Computed values

Compound  Symmetry  System  Functional  Remark  Surface energy per unit area [J m⁻²]
Al1 Bi1 S2  C2/c  (111) face, terminated by 2 S, with Bi beneath  DFT-r2SCAN  -  0.3
Ca1 N2 Zn2  P$\bar{3}$m1  (0001) face, Zn-terminated, with N beneath  DFT-r2SCAN  -  0.9
MnAu4  I4/m  (101) surface, ending in Au over Au and Mn  DFT-r2SCAN  -  1.3
beta-Sr$_2$SiO$_4$  -  (010) face, terminated by a half layer of Sr$_2$O$_2$, with Sr beneath  DFT-r2SCAN  -  1.0
ordered Ba$_{0.5}$Sr$_{0.5}$Mg  Fm$\bar{3}$m  (100) face, terminated by a half layer of Mg, with BaSr beneath  DFT-r2SCAN  -  0.6
ordered Mg$_{0.25}$Zn$_{0.75}$Se  I$\bar{4}$2m  (102) face, MgZn$_3$Se$_4$-terminated, with MgZn$_3$Se$_4$ beneath  DFT-r2SCAN  -  0.5
Ba6 In2 O1  Fm$\bar{3}$m  (111) face, Ba$_3$In-terminated, with O beneath  DFT-r2SCAN  -  0.5
H1 Mg1 N1  P6/m  (10$\bar{1}$0) face, H-terminated, with MgN beneath  DFT-r2SCAN  -  0.6
Ba3Bi2(PO4)4  C2/c  (110) surface, ending in O (out of 3 O) over 2 O (out of 3 O) and Ba  DFT-r2SCAN  -  0.7
Ca3 Ge4 Ir4  I$\bar{4}$3m  (110) face, terminated by a half layer of Ca, with Ge beneath  DFT-r2SCAN  -  1.4
Ag1 F5 Pt1  C2/c  (010) face, terminated by 2 F, with Ag beneath  DFT-r2SCAN  -  0.1
Na2 O4 Pd3  Immm  (001) face, Na-terminated, with 2 O beneath  DFT-r2SCAN  The ionisation energy lies outside the usual range, so it may be wrong  0.5